DFT results

[DFT (r2SCAN)] Ga1 Ni1 O3(100) slab [R-3, #148], 8.2-Å-thick slab: net spin moment = 0.20 μ_B/atom
[hybrid DFT (HSE06)] Bi2 O8 Sb1 V1 [I-4, #82]: bulk elastic modulus = 135 GPa
[rev-vdW-DF2] TiV2N [P4/nmm], (100) surface, 9.0 Å film (remark: doubtful: it includes the strain energy of another functional's geometry): surface energy σ = 2.94 J/m²
[hybrid DFT (HSE06)] Ag2 S1 Se2 Sn1 [Cmc2₁, #36]: calculated E_g^dir = 0.933 eV
[DFT (r2SCAN)] Sr2GeNAs [P21/m]: electron effective mass = 0.26 m_0
[r2SCAN+rVV10] Au4 Fe1 Mn1 Pd3 [Cm, #8]: density of states within about 0.4 eV of the Fermi energy = 0.471 states/eV per atom, spin polarization ratio near the Fermi energy = -39.03 %, maximum local spin moment = 4.288 μB, formation energy referenced to the C2/m phases of Mn₂Au₄Pd₃ and Fe₂Au₄Pd₃ = -1.084 meV atom⁻¹
[PBEsol+DMFT] F2 Mn2 O1 Se2 Sr2 [I4/mmm, #139], bismuth on the selenium site, 1 out of 8: maximum long-time d-shell magnetic moment in the paramagnetic phase = 4.782 μB, maximum instantaneous local moment of a d shell = 4.805 μB
[hybrid DFT (HSE06)] Ge2 Si3 Sn5 [Imm2, #44], neutral vacant germanium site (site 1 of 2), 30-atom supercell, elemental reference states (remark: doubtful: it includes the strain energy of another functional's geometry): energy of formation = 0.86 eV
[HSE12] LiCrGe2O6 [C2/c], (010) surface, 8.5 Å film: IP = 7.35 eV
[hybrid DFT (HSE06)] Al3 Cu1 Ru2(100) slab [P4/nmm, #129], 10.6-Å-thick slab (remark: doubtful): density of states within about 0.2 eV of the Fermi energy = 0.284 states/eV per atom
[sX-LDA] Al2 As1 In1 P2, film with its surfaces parallel to the (100) planes, ~8 Å thick, indexed on the ordered crystal's axes, outermost As replaced by Sb: calculated VBM–CBM gap = 0.95 eV
[r2SCAN+SOC] PtCu4 [I4/mmm], (110) surface, 7.7 Å film (remark: doubtful: it includes the strain energy of another functional's geometry): surface energy σ = 1.82 J/m²
[PET-OMat-S (machine-learned potential)] Pd5Au [Cmmm] (remark: without LO-TO splitting): highest Γ-point phonon frequency = 196 cm^-1
[r2SCAN+D3(BJ)] HfS2Br2 [C2/m], sheet, 2 layers: CBM depth below vacuum = 4.23 eV
[DFT (r2SCAN)] ZrTiMo2Ge2 [Pmn21]: density = 7.907 g/cc, average nearest-neighbor distance = 2.609 Å, cell parameter a = 3.487 Å, unit-cell parameter b = 6.927 Å, lattice parameter c = 8.282 Å, mean nearest-neighbour (NN) distance of zirconium for a coordination number of 15 = 3.100 Å
[DFT (r2SCAN)] ScAgZnAl [F-43m], (110) surface, 4.5 Å film: surface energy σ = 1.26 J/m²
[hybrid DFT (HSE06)] As6 Mo3 Nb1 [Cm, #8], neutral niobium on the arsenic site (site 6 of 6), 30-site supercell: density of states within about 0.4 eV of the Fermi energy = 0.351 states/eV per atom
[optB88-vdW] Pt3 S5 Sn1 Te3 [P1, #1], selenium on the tellurium site (site 3 of 3), 1 out of 6: density of states within about 0.4 eV of the Fermi energy = 0.195 states/eV per atom
[sX-LDA] SrCaNF [R3m], (11-20) surface, 7.2 Å film: calculated E_g^dir = 1.042 eV
[DFT (r2SCAN)] xifengite (Fe₅Si₃): cell parameter a = 6.713 Å, lattice parameter c = 4.661 Å; vs measured: a = 6.757 Å (xifengite)
[HSE12s] H2 K1 N1(100) slab [P2₁2₁2, #18], 9.2-Å-thick slab: calculated VBM–CBM gap = 3.18 eV
[r2SCAN+D3(BJ)] clinopyroxene CaZnGe2O6 [C2/c], In substituting for Ge, 1 in 8: calculated width of the largest electronic gap close to E_F = 2.858 eV, calculated gap between the highest occupied and lowest unoccupied levels = 0.022 eV
[DFT (r2SCAN)] Al4 Mo1 Nb1 Ni2 [P-4m2, #115], neutral aluminum on the nickel site, 32-site supercell: density of states within about 0.4 eV of the Fermi energy = 0.742 states/eV per atom
[DFT (r2SCAN)] Au1 Ca4 Mg1 [F-43m, #216], indium on the magnesium site, 1 out of 4: cell parameter a = 14.56 Å, average distance from the impurity site to the 12 nearest atoms = 3.484 Å, atomic volume change ΔΩ/Ω_0 = -1.612 %